Task: estimate the M05-2X result for Mg3Te2S [Cc] (+0.75% biaxial strain in the (001) plane).
Answer: calculated band gap 5.11 eV

Q: What does r2SCAN meta-GGA give for TaW2S2Se4 [P3m1]?
A: The calculated band gap is 0.00 eV.